Computed values

HSE06 run on orthorhombic Ge2Pt3SiTi3 (Imm2) finished: theoretical band gap E_g = 1.67 eV
HSE06 run on AlB2-type chromium diboride (P6/mmm), P_B, doped with 25% phosphorus finished: DOS within ~0.4 eV of E_F = 0.147 states/eV per atom, electron spin polarization in an energy window around E_F = -25.95 %, net μ_spin per cell = 5.954 μB, largest on-site spin moment = 3.047 μB
HSE06 run on (010)-oriented monoclinic Ca2CrNbO6 surface (P2_1/c), film 11.0 angstroms in thickness (remark: not the ground state) finished: mean NN distance = 1.989 Å, separation of the film's two opposite outermost atomic planes = 10.16 Å, shortest interatomic distance = 1.797 Å
PET-MAD-S 1.6 (machine-learned potential) run on (010)-oriented orthorhombic Al2Ti surface (Pmmn), film 5.6 angstroms in thickness finished: surface energy γ = 1.61 J/m^2
AM05 run on C49 titanium disilicide (Cmcm), Vac_Ti^0, 30-site supercell, μ_Ti at the Ti-rich limit (remark: doubtful: it includes the strain energy of another functional's geometry) finished: formation enthalpy = 3.20 eV
PBEsol+DMFT run on orthorhombic CrO4ScZn (Imma), S_O (next to 2 Cr, 1 Sc and 1 Zn), 1-in-16 replacement finished: largest lasting magnetic moment of any d shell in the paramagnetic regime = 2.908 μB, largest equal-time local magnetic moment of any d shell = 3.074 μB
rVV10 run on ScMnSi, (100) film, about 8 Å thick (on the ordered crystal's own axes) finished: DOS within ~0.2 eV of E_F = 0.974 states/eV per atom, electron spin polarization in an energy window around E_F = -6.30 %, largest on-site spin moment = 2.408 μB
MACE-MPA-0 (machine-learned potential) run on tetragonal AlCoV2 (I4/mmm), Va_Al^0, 32-atom supercell, referenced to the pure elements finished: formation enthalpy = 3.31 eV
PBEsol run on trigonal As2In3P (P-3m1), Vac_P^0, 24-atom supercell finished: DOS within ~0.4 eV of E_F = 0.400 states/eV per atom
HSE06 run on orthorhombic CGe5Si2 (Cmm2), Ge_C^0, 32-atom supercell finished: DOS within ~0.4 eV of E_F = 0.016 states/eV per atom
PBEsol+D3 run on ordered GaTe0.5Se0.25S0.25, Vac_Ga^0 (site 7 of 8) in a sheet, 32-atom supercell (remark: doubtful) finished: electron work function = 5.44 eV
HSE06 run on (100)-oriented tetragonal PtZn3 surface (I4/mmm), film 3.8 angstroms in thickness finished: theoretical band gap E_g = 0.00 eV
r²SCAN+D3(BJ) run on orthorhombic CuLaO3 (Pbcm) (remark: doubtful) finished: hole conductivity effective mass (directional harmonic mean) = 2.116 m_e
vdW-DF run on monoclinic Mg3O7Zn4 (C2), Vac_Mg^0 (site 2 of 2), 28-atom supercell, referenced to the pure elements (remark: doubtful: it includes the strain energy of another functional's geometry) finished: formation enthalpy = 8.44 eV
PBEsol run on TaMoSi2C4 (P3m1) finished: DOS within ~0.4 eV of E_F = 0.378 states/eV per atom
r²SCAN+D4 run on rhombohedral BiI6K2Rb (R3), Ba_K (site 1 of 2), 1-in-8 replacement finished: net μ_spin per cell = 1 μB, largest on-site spin moment = 0.169 μB